[HISS] Cd2Hg5Te7 in I-4m2, #119, neutral missing mercury atom (site 3 of 3), 28 atoms/cell (remark: doubtful: the moment doesn't fit the electron count, so bands are partly filled on this k-mesh): calculated largest Eg near the Fermi energy = 0.558 eV, calculated energy gap between occupied and unoccupied states = 0.000 eV, total spin magnetic moment of the cell = 0.760 Bohr magnetons, maximum local spin moment = 0.136 Bohr magnetons
[DFT-HSE06] MgScNi4 in F-43m, #216, neutral scandium-on-nickel antisite, 24 atoms/cell: average DOS within approximately ±0.4 eV of the Fermi level = 0.404 states/eV per atom
[HISS] manganese selenide in P63/mmc, #194, (11-20) surface plane, thickness t = 7.5 Å (remark: not the ground state): net spin moment = 2.50 Bohr magnetons per atom
[DFT (LDA)] YNbSi in P4/nmm, #129, (001) surface plane, thickness t = 15.4 Å: workfunction = 1.91 eV
[PET-OMat-S (machine-learned potential)] InGa5P2As4 in Pm, #6: polycrystalline longitudinal elastic wave velocity vl = 4.791 km s⁻¹, isotropic aggregate VS = 2.783 km s⁻¹, Debye temperature from elastic constants = 320.0 K
[DFT-PBEsol] Sc2Au3In in P-3m1, #164: formation energy from the elements = -0.74 eV/atom
[DFT-PBEsol] Pd5Al6 in C2/m, (010) surface, 12.6 Å film: average DOS within approximately ±0.2 eV of the Fermi level = 0.345 states/eV per atom
[DFT-HSE06] Al5As3Sb2 in R3m: calculated band gap = 1.33 eV
[HSEsol] LaRhGe in P63/mmc, #194, (11-20) surface plane, thickness t = 8.5 Å: calculated band gap = 0.00 eV
[MACE-MPA-0 (machine-learned potential)] TiNi4 in I4/m, #87, (110) surface plane, thickness t = 11.9 Å: surface energy γ = 2.41 J/m2
[HSEsol] HfMoSi in P-62m, #189, (10-10) surface plane, thickness t = 12.1 Å: workfunction = 4.18 eV
[DFT (LDA)] SnSi2Ge3 in Cmc21, #36, (010) surface plane, 10.5 Å layer with hydrogen surface passivation: CBM depth below vacuum = 3.56 eV